DFT results

La6Ag6BiSb5 [P321], middle pair | HSE06 (remark: doubtful: it includes the strain energy of another functional's geometry) | pair interaction energy E$_{int}$ (negative values indicate attraction) -0.009 eV
Cu2CdGeS2Se2 [C2], Zn substituting for Cu, 1 in 8 | r²SCAN | lattice parameter a 12.18 Å | unit-cell parameter b 5.658 Å | c 5.668 Å | avg. dopant–NN distance (4 neighbors) 2.412 Å | change in average atomic volume 1.836 %